Calculations on P-3m1 CaO2H2(0001) on Fm-3m HfO2(111) with r2SCAN+rVV10 with HSE06 band edges yield a valence offset (film less substrate) of 0.345 eV and a conduction offset (film less substrate) of 1.06 eV.